Simulation summary

Nb4TiMo (space group P-3m1, trigonal) by DFT-r2SCAN => calculated band gap 0.00 eV
Ta5Re (space group P4/mmm, tetragonal) by DFT-r2SCAN => atomic volume 17.4 Å³/atom